NiBi2 [C2/m], at 1 GPa by DFT (r2SCAN) -> density of states within about 0.2 eV of the Fermi level 0.440 states/eV per atom
Ge4C [R3m], +3% biaxial strain in the (0001) plane by optPBE-vdW -> density of states within about 0.2 eV of the Fermi level 0.107 states/eV per atom
Ca₄Zn [I4/mmm, no. 139] by hybrid DFT (HSE06) -> density of states within about 0.2 eV of the Fermi level 0.859 states/eV per atom, shear modulus (Hill average) 16.01 GPa, Young's modulus (Hill average) 38.08 GPa, elastic constant C11 48.72 GPa, elastic constant C12 0.67 GPa, elastic constant C13 13.40 GPa
AgZn2GaO4 [I-42m] by vdW-DF-cx -> density of states within about 0.2 eV of the Fermi level 0.168 states/eV per atom
Rh3In [I4/mmm] by hybrid DFT (HSE06) -> density of states within about 0.2 eV of the Fermi level 0.417 states/eV per atom, mean Fermi velocity 3.196 10⁵ m/s
CaCu₄P₂ [R3̄m, no. 166] by hybrid DFT (HSE06) -> density of states within about 0.2 eV of the Fermi level 0.107 states/eV per atom
YAuIn [P6̄2m, no. 189] by DFT-PBEsol -> density of states within about 0.2 eV of the Fermi level 0.353 states/eV per atom
Ti₂V₂C₃N [Cmmm, no. 65] by BEEF-vdW -> density of states within about 0.2 eV of the Fermi level 0.459 states/eV per atom
VSn₂S₂Se₄ [P3m1, no. 156], in the TaSn₂S₂Se₄ lattice by r2SCAN+rVV10 -> density of states within about 0.2 eV of the Fermi level 0.295 states/eV per atom, spin polarisation near the Fermi level 63.13 %, largest spin moment on one atom 1.435 μB
Nb2CN [P3m1] by TPSS -> density of states within about 0.2 eV of the Fermi level 0.681 states/eV per atom
Pt₂CuAl₂ [P3m1, no. 156] by hybrid DFT (HSE06) -> density of states within about 0.2 eV of the Fermi level 0.404 states/eV per atom
MgY3N [Pm-3m], +3% biaxial strain in the (001) plane by SCAN (remark: doubtful: the average over energy may be far from the value at the Fermi level itself, and can even change the other way) -> density of states within about 0.2 eV of the Fermi level 0.751 states/eV per atom